compound; symmetry; theory; remark; formation energy from the elements [eV atom⁻¹]; experiment
hexagonal boron nitride; -; HSE; doubtful: it includes the strain energy of another functional's geometry; -1.3; formation enthalpy -1.32 eV/atom (hexagonal (graphite-like))
orthorhombic AlCsSe2; Ama2, No. 40; r2SCAN+D4; doubtful: it includes the strain energy of another functional's geometry; -1.3; -